crystal; case; functional; remark; result
scandium–iron neutral-atom pair in isolation; lowest state found, referenced to the free atoms; scalar-relativistic CCSD(T); not checked against measurements; "interaction energy ΔE_int at 0.6 Å 531.6 eV; interaction energy ΔE_int at 0.7 Å 283.1 eV; interaction energy ΔE_int at 0.8 Å 157.8 eV; interaction energy ΔE_int at 0.9 Å 91.37 eV; interaction energy ΔE_int at 1 Å 53.67 eV; interaction energy ΔE_int at 1.1 Å 30.87 eV"
iron–zirconium neutral-atom pair in isolation; lowest state found, referenced to the free atoms; scalar-relativistic r²SCAN; "not checked against measurements; r2SCAN's free Zr atom has a configuration that isn't the lowest in CCSD(T)"; "interaction energy ΔE_int at 0.9 Å 163.0 eV; interaction energy ΔE_int at 1 Å 93.55 eV; interaction energy ΔE_int at 1.1 Å 53.43 eV; interaction energy ΔE_int at 1.2 Å 29.37 eV; interaction energy ΔE_int at 1.3 Å 14.82 eV; interaction energy ΔE_int at 1.4 Å 6.223 eV"
potassium–tin neutral-atom pair in isolation; lowest state found, referenced to the free atoms; scalar-relativistic ωB97M-V; not checked against measurements; "interaction energy ΔE_int at 0.6 Å 992.6 eV; interaction energy ΔE_int at 0.7 Å 585.2 eV; interaction energy ΔE_int at 0.8 Å 360.9 eV; interaction energy ΔE_int at 0.9 Å 234.5 eV; interaction energy ΔE_int at 1 Å 158.1 eV; interaction energy ΔE_int at 1.1 Å 108.9 eV"
scandium–osmium neutral-atom pair in isolation; lowest state found, referenced to the free atoms; scalar-relativistic r²SCAN; not checked against measurements; "interaction energy ΔE_int at 0.3 Å 9009.1 eV; interaction energy ΔE_int at 0.35 Å 6026.9 eV; interaction energy ΔE_int at 0.4 Å 4131.6 eV; interaction energy ΔE_int at 0.45 Å 2894.8 eV; interaction energy ΔE_int at 0.5 Å 2080.2 eV; interaction energy ΔE_int at 0.6 Å 1144.3 eV"
an isolated pair of neutral Be and Sb atoms; lowest electronic state found, relative to the separate atoms; scalar-relativistic LDA; not checked against measurements; "interaction energy ΔE_int at 1.5 Å 4.970 eV; interaction energy ΔE_int at 1.6 Å 2.480 eV; interaction energy ΔE_int at 1.8 Å -0.364 eV; interaction energy ΔE_int at 2 Å -1.466 eV; interaction energy ΔE_int at 2.2 Å -1.668 eV"
selenium–cadmium neutral-atom pair in isolation; lowest state found, referenced to the free atoms; scalar-relativistic r²SCAN; not checked against measurements; "interaction energy ΔE_int at 0.3 Å 9892.8 eV; interaction energy ΔE_int at 0.35 Å 6665.9 eV; interaction energy ΔE_int at 0.4 Å 4717.3 eV; interaction energy ΔE_int at 0.45 Å 3340.6 eV; interaction energy ΔE_int at 0.5 Å 2385.3 eV; interaction energy ΔE_int at 0.6 Å 1319.8 eV"
beryllium–indium neutral-atom pair in isolation; lowest state found, referenced to the free atoms; scalar-relativistic LDA; not checked against measurements; "interaction energy ΔE_int at 0.125 Å 8969.8 eV; interaction energy ΔE_int at 0.15 Å 6527.3 eV; interaction energy ΔE_int at 0.2 Å 3873.7 eV; interaction energy ΔE_int at 0.25 Å 2469.8 eV; interaction energy ΔE_int at 0.3 Å 1630.6 eV; interaction energy ΔE_int at 0.35 Å 1114.9 eV"
helium–barium neutral-atom pair in isolation; lowest state found, referenced to the free atoms; scalar-relativistic LDA; not checked against measurements; "interaction energy ΔE_int at 2.4 Å 0.355 eV; interaction energy ΔE_int at 2.6 Å 0.251 eV; interaction energy ΔE_int at 2.8 Å 0.184 eV; interaction energy ΔE_int at 3 Å 0.134 eV; interaction energy ΔE_int at 3.25 Å 0.085 eV; interaction energy ΔE_int at 3.5 Å 0.050 eV"
gallium–lead neutral-atom pair in isolation; lowest state found, referenced to the free atoms; scalar-relativistic LDA; not checked against measurements; "interaction energy ΔE_int at 0.35 Å 8792.8 eV; interaction energy ΔE_int at 0.4 Å 6056.0 eV; interaction energy ΔE_int at 0.45 Å 4284.5 eV; interaction energy ΔE_int at 0.5 Å 3063.2 eV; interaction energy ΔE_int at 0.6 Å 1616.3 eV; interaction energy ΔE_int at 0.7 Å 916.0 eV"
an isolated pair of neutral Ge and Bi atoms; lowest electronic state found, relative to the separate atoms; scalar-relativistic ωB97M-V; not checked against measurements; "interaction energy ΔE_int at 0.35 Å 9170.2 eV; interaction energy ΔE_int at 0.4 Å 6338.7 eV; interaction energy ΔE_int at 0.45 Å 4485.4 eV; interaction energy ΔE_int at 0.5 Å 3202.2 eV; interaction energy ΔE_int at 0.6 Å 1708.3 eV; interaction energy ΔE_int at 0.7 Å 984.7 eV"
magnesium–iodine neutral-atom pair in isolation; lowest state found, referenced to the free atoms; scalar-relativistic PBE0; not checked against measurements; "interaction energy ΔE_int at 0.2 Å 11139.8 eV; interaction energy ΔE_int at 0.25 Å 6874.3 eV; interaction energy ΔE_int at 0.3 Å 4579.4 eV; interaction energy ΔE_int at 0.35 Å 3191.0 eV; interaction energy ΔE_int at 0.4 Å 2259.4 eV; interaction energy ΔE_int at 0.45 Å 1634.6 eV"
tin–antimony neutral-atom pair in isolation; lowest state found, referenced to the free atoms; scalar-relativistic PBE0; not checked against measurements; "interaction energy ΔE_int at 0.8 Å 727.3 eV; interaction energy ΔE_int at 0.9 Å 465.0 eV; interaction energy ΔE_int at 1 Å 294.8 eV; interaction energy ΔE_int at 1.1 Å 187.3 eV; interaction energy ΔE_int at 1.2 Å 120.1 eV; interaction energy ΔE_int at 1.3 Å 77.91 eV"
potassium–iron neutral-atom pair in isolation; lowest state found, referenced to the free atoms; scalar-relativistic PBE0; not checked against measurements; "interaction energy ΔE_int at 0.5 Å 950.6 eV; interaction energy ΔE_int at 0.6 Å 529.1 eV; interaction energy ΔE_int at 0.7 Å 288.3 eV; interaction energy ΔE_int at 0.8 Å 166.5 eV; interaction energy ΔE_int at 0.9 Å 102.9 eV; interaction energy ΔE_int at 1 Å 66.64 eV"
krypton–lutetium neutral-atom pair in isolation; lowest state found, referenced to the free atoms; scalar-relativistic CCSD(T); "not checked against measurements; less sure, as one determinant describes the pair poorly"; "interaction energy ΔE_int at 3 Å 0.326 eV; interaction energy ΔE_int at 3.25 Å 0.176 eV; interaction energy ΔE_int at 3.5 Å 0.095 eV"
tin–lanthanum neutral-atom pair in isolation; lowest state found, referenced to the free atoms; scalar-relativistic PBE0; not checked against measurements; "interaction energy ΔE_int at 1.4 Å 66.08 eV; interaction energy ΔE_int at 1.5 Å 45.81 eV; interaction energy ΔE_int at 1.6 Å 31.42 eV; interaction energy ΔE_int at 1.8 Å 13.85 eV; interaction energy ΔE_int at 2 Å 5.137 eV; interaction energy ΔE_int at 2.2 Å 0.771 eV"
an isolated pair of neutral B and Br atoms; lowest electronic state found, relative to the separate atoms; scalar-relativistic PBE0; not checked against measurements; "interaction energy ΔE_int at 1.5 Å -2.067 eV; interaction energy ΔE_int at 1.6 Å -3.431 eV"